{"compound": "BeCdZn2P4", "space_group": "No. 7", "method": "HSE06 with spin-orbit coupling", "computed band-gap energy [eV]": 1.22}
{"compound": "MgIrAl2", "space_group": "No. 136", "method": "HSE", "computed band-gap energy [eV]": 0.00}
{"compound": "NH4AlGeO4", "space_group": "Cc", "method": "G0W0 with spin-orbit coupling", "computed band-gap energy [eV]": 7.28}
{"compound": "chalcopyrite beryllium silicon nitride", "space_group": "No. 122", "method": "r2SCANh", "computed band-gap energy [eV]": 4.93}
{"compound": "B19 MgCd", "method": "r²SCAN", "computed band-gap energy [eV]": 0.00}
{"compound": "Ag2TaNbO6", "space_group": "No. 146", "method": "HSE", "computed band-gap energy [eV]": 3.59}
{"compound": "HgBe3F6", "space_group": "No. 160", "method": "HSE", "computed band-gap energy [eV]": 4.32}
{"compound": "MnGa3O6", "space_group": "No. 1", "method": "r2SCAN+U", "computed band-gap energy [eV]": 1.55}
{"compound": "Zr2TiO6", "space_group": "No. 136", "method": "HSE", "computed band-gap energy [eV]": 4.24}
{"compound": "NaSrScBr6", "space_group": "No. 163", "method": "HSE", "computed band-gap energy [eV]": 4.56}
{"compound": "Al2SnO5", "space_group": "No. 8", "method": "HSE", "computed band-gap energy [eV]": 4.83}
{"compound": "YbTe (ytterbium(II) telluride)", "space_group": "No. 194", "method": "HSE", "computed band-gap energy [eV]": 1.35, "measured": "YbTe (Fm-3m): optical gap = 1.8 eV (optical absorption)"}
{"compound": "BaZn2(AsO4)2", "space_group": "No. 148", "method": "HSE", "computed band-gap energy [eV]": 4.79}
{"compound": "Zn3SiAs2Se2", "space_group": "No. 115", "method": "HSE", "computed band-gap energy [eV]": 1.33}
{"compound": "ZnIn2SnN4", "space_group": "No. 82", "method": "r2SCAN+rVV10", "computed band-gap energy [eV]": 0.08}
{"compound": "ZrNiAl2", "space_group": "No. 63", "method": "r2SCAN+rVV10", "computed band-gap energy [eV]": 0.00}